DFT results

| Crystal | Space group | Functional | Result |
|---|---|---|---|
| Y2PtGa10 intermetallic | I4/mmm | r2SCAN meta-GGA | Y 4d partial density of states at the Fermi level per eV per Y atom 0.27; Pt 5d partial density of states at the Fermi level per eV per Pt atom 0.074; Ga 4s partial density of states at the Fermi level per eV per Ga atom 0.064; Ga 4p partial density of states at the Fermi level per eV per Ga atom 0.13 |
| Zr9Mo4Ni | P63/mmc | r2SCAN meta-GGA | Zr 4d partial density of states at the Fermi level per eV per Zr atom 0.78; Mo 4d partial density of states at the Fermi level per eV per Mo atom 0.79; Ni 3d partial density of states at the Fermi level per eV per Ni atom 0.31 |
| MoPd3 intermetallic | I4/mmm | r2SCAN meta-GGA | Mo 4d partial density of states at the Fermi level per eV per Mo atom 1.64; Pd 4d partial density of states at the Fermi level per eV per Pd atom 0.25 |
| Y6BiSb3Se2 | C2/m | r2SCAN+rVV10 | Y 4d partial density of states at the Fermi level per eV per Y atom 0.49; Bi 6s partial density of states at the Fermi level per eV per Bi atom 0.003; Bi 6p partial density of states at the Fermi level per eV per Bi atom 0.11; Sb 5s partial density of states at the Fermi level per eV per Sb atom 0.003; Sb 5p partial density of states at the Fermi level per eV per Sb atom 0.088; Se 4p partial density of states at the Fermi level per eV per Se atom 0.054 |
| yttrium cobalt zinc germanide YCo2ZnGe2 | P-3m1 | r2SCAN meta-GGA | Y 4d partial density of states at the Fermi level per eV per Y atom 0.44; Co 3d partial density of states at the Fermi level per eV per Co atom 0.94; Zn 3d partial density of states at the Fermi level per eV per Zn atom 0.014; Ge 4s partial density of states at the Fermi level per eV per Ge atom 0.025; Ge 4p partial density of states at the Fermi level per eV per Ge atom 0.22 |
| Y3AuTe2 | Fddd | r2SCAN+rVV10 | Y 4d partial density of states at the Fermi level per eV per Y atom 1.07; Au 5d partial density of states at the Fermi level per eV per Au atom 0.069; Te 5s partial density of states at the Fermi level per eV per Te atom 0.007; Te 5p partial density of states at the Fermi level per eV per Te atom 0.088 |
| sodium lithium protactinium sulfide NaLi3Pa2S6 | C2/m | r2SCAN meta-GGA | Pa 6d partial density of states at the Fermi level per eV per Pa atom 0.22; Pa 5f partial density of states at the Fermi level per eV per Pa atom 0.76; S 3p partial density of states at the Fermi level per eV per S atom 0.017 |
| Zr6CoS2 | Pnnm | r2SCAN meta-GGA | Zr 4d partial density of states at the Fermi level per eV per Zr atom 0.89; Co 3d partial density of states at the Fermi level per eV per Co atom 0.84; S 3p partial density of states at the Fermi level per eV per S atom 0.086 |
| Sc5Hf2Zr5 intermetallic | P-1 | r2SCAN meta-GGA | Sc 3d partial density of states at the Fermi level per eV per Sc atom 0.79; Hf 5d partial density of states at the Fermi level per eV per Hf atom 1.01; Zr 4d partial density of states at the Fermi level per eV per Zr atom 0.97 |
| ErTl intermetallic | Pm-3m | r2SCAN meta-GGA | Er 5d partial density of states at the Fermi level per eV per Er atom 1.04; Tl 6s partial density of states at the Fermi level per eV per Tl atom 0.059; Tl 6p partial density of states at the Fermi level per eV per Tl atom 0.28 |
| rubidium copper tin fluoride RbCu2SnF8 | P-1 | r2SCAN+U | Cu 3d partial density of states at the Fermi level per eV per Cu atom 1.37; Sn 5s partial density of states at the Fermi level per eV per Sn atom 0.026; Sn 5p partial density of states at the Fermi level per eV per Sn atom 0.008; F 2p partial density of states at the Fermi level per eV per F atom 0.060 |
| lanthanum hafnium zirconium nitride LaHfZrN3 | P21/m | r2SCAN meta-GGA | La 5d partial density of states at the Fermi level per eV per La atom 0.32; La 4f partial density of states at the Fermi level per eV per La atom 0.13; Hf 5d partial density of states at the Fermi level per eV per Hf atom 0.63; Zr 4d partial density of states at the Fermi level per eV per Zr atom 0.45; N 2p partial density of states at the Fermi level per eV per N atom 0.10 |
| MoO2Te | P-1 | r2SCAN+U | Mo 4d partial density of states at the Fermi level per eV per Mo atom 0.040; O 2p partial density of states at the Fermi level per eV per O atom 0.037; Te 5s partial density of states at the Fermi level per eV per Te atom 0.010; Te 5p partial density of states at the Fermi level per eV per Te atom 0.62 |
| ScZrGaAl intermetallic | P2/m | r2SCAN meta-GGA | Sc 3d partial density of states at the Fermi level per eV per Sc atom 0.74; Zr 4d partial density of states at the Fermi level per eV per Zr atom 0.86; Ga 4s partial density of states at the Fermi level per eV per Ga atom 0.027; Ga 4p partial density of states at the Fermi level per eV per Ga atom 0.23; Al 3p partial density of states at the Fermi level per eV per Al atom 0.24 |
| platinum aluminum silicide PtAlSi | F-43m | r2SCAN meta-GGA | Pt 5d partial density of states at the Fermi level per eV per Pt atom 0.15; Al 3p partial density of states at the Fermi level per eV per Al atom 0.22; Si 3p partial density of states at the Fermi level per eV per Si atom 0.38 |
| Zr4InN | P2/m | r2SCAN meta-GGA | Zr 4d partial density of states at the Fermi level per eV per Zr atom 0.70; In 5s partial density of states at the Fermi level per eV per In atom 0.018; In 5p partial density of states at the Fermi level per eV per In atom 0.20; N 2p partial density of states at the Fermi level per eV per N atom 0.067 |
| potassium iron fluoride K3Fe5F15 | Pbam | r2SCAN+U | Fe 3d partial density of states at the Fermi level per eV per Fe atom 1.51; F 2p partial density of states at the Fermi level per eV per F atom 0.036 |
| strontium nickel germanide SrNi2Ge2 | I4/mmm | r2SCAN meta-GGA | Sr 4d partial density of states at the Fermi level per eV per Sr atom 0.41; Ni 3d partial density of states at the Fermi level per eV per Ni atom 0.69; Ge 4s partial density of states at the Fermi level per eV per Ge atom 0.044; Ge 4p partial density of states at the Fermi level per eV per Ge atom 0.43 |
| silver scandium tin selenide AgScSnSe4 | Imma | r2SCAN+rVV10 | Ag 4d partial density of states at the Fermi level per eV per Ag atom 0.019; Sc 3d partial density of states at the Fermi level per eV per Sc atom 0.003; Sn 5s partial density of states at the Fermi level per eV per Sn atom 0.002; Sn 5p partial density of states at the Fermi level per eV per Sn atom 0.001; Se 4p partial density of states at the Fermi level per eV per Se atom 0.026 |
| Ni5Al3Si2 | Cmcm | r2SCAN meta-GGA | Ni 3d partial density of states at the Fermi level per eV per Ni atom 0.39; Al 3p partial density of states at the Fermi level per eV per Al atom 0.18; Si 3p partial density of states at the Fermi level per eV per Si atom 0.22 |
| Mg2NiPt | Fm-3m | r2SCAN meta-GGA | Ni 3d partial density of states at the Fermi level per eV per Ni atom 0.55; Pt 5d partial density of states at the Fermi level per eV per Pt atom 0.17 |
| Cu6AgSn intermetallic | P-6m2 | r2SCAN meta-GGA | Cu 3d partial density of states at the Fermi level per eV per Cu atom 0.086; Ag 4d partial density of states at the Fermi level per eV per Ag atom 0.042; Sn 5s partial density of states at the Fermi level per eV per Sn atom 0.070; Sn 5p partial density of states at the Fermi level per eV per Sn atom 0.41 |
| hafnium zirconium carbide HfZr4C5 | I4/mmm | r2SCAN meta-GGA | Hf 5d partial density of states at the Fermi level per eV per Hf atom 0.069; Zr 4d partial density of states at the Fermi level per eV per Zr atom 0.079; C 2p partial density of states at the Fermi level per eV per C atom 0.16 |
| Sr2MgIr4Ga3 intermetallic | P-4m2 | r2SCAN meta-GGA | Sr 4d partial density of states at the Fermi level per eV per Sr atom 0.16; Ir 5d partial density of states at the Fermi level per eV per Ir atom 0.31; Ga 4s partial density of states at the Fermi level per eV per Ga atom 0.048; Ga 4p partial density of states at the Fermi level per eV per Ga atom 0.28 |
| Pd2PtGa intermetallic | P4/mbm | r2SCAN meta-GGA | Pd 4d partial density of states at the Fermi level per eV per Pd atom 0.61; Pt 5d partial density of states at the Fermi level per eV per Pt atom 0.73; Ga 4s partial density of states at the Fermi level per eV per Ga atom 0.15; Ga 4p partial density of states at the Fermi level per eV per Ga atom 0.13 |
| Ir4ZnAl3 intermetallic | Pmmm | r2SCAN meta-GGA | Ir 5d partial density of states at the Fermi level per eV per Ir atom 0.17; Zn 3d partial density of states at the Fermi level per eV per Zn atom 0.014; Al 3p partial density of states at the Fermi level per eV per Al atom 0.075 |
| strontium bismuth fluoride SrBi2F11 | Ibam | r2SCAN meta-GGA | Sr 4d partial density of states at the Fermi level per eV per Sr atom 0.066; Bi 6s partial density of states at the Fermi level per eV per Bi atom 0.54; Bi 6p partial density of states at the Fermi level per eV per Bi atom 0.045; F 2p partial density of states at the Fermi level per eV per F atom 0.17 |
| Au2PdSn intermetallic | I-4m2 | r2SCAN meta-GGA | Au 5d partial density of states at the Fermi level per eV per Au atom 0.11; Pd 4d partial density of states at the Fermi level per eV per Pd atom 0.35; Sn 5s partial density of states at the Fermi level per eV per Sn atom 0.15; Sn 5p partial density of states at the Fermi level per eV per Sn atom 0.47 |
| Pt2Ge3 | R-3c | r2SCAN meta-GGA | Pt 5d partial density of states at the Fermi level per eV per Pt atom 0.16; Ge 4s partial density of states at the Fermi level per eV per Ge atom 0.034; Ge 4p partial density of states at the Fermi level per eV per Ge atom 0.27 |
| Li2AuSn2 | I41/amd | r2SCAN meta-GGA | Au 5d partial density of states at the Fermi level per eV per Au atom 0.095; Sn 5s partial density of states at the Fermi level per eV per Sn atom 0.040; Sn 5p partial density of states at the Fermi level per eV per Sn atom 0.49 |
| YPd2Zn10 intermetallic | Fmmm | r2SCAN meta-GGA | Y 4d partial density of states at the Fermi level per eV per Y atom 1.40; Pd 4d partial density of states at the Fermi level per eV per Pd atom 0.27; Zn 3d partial density of states at the Fermi level per eV per Zn atom 0.010 |
| BaMg3Sn3 intermetallic | P21/m | r2SCAN meta-GGA | Ba 5d partial density of states at the Fermi level per eV per Ba atom 0.17; Sn 5s partial density of states at the Fermi level per eV per Sn atom 0.026; Sn 5p partial density of states at the Fermi level per eV per Sn atom 0.30 |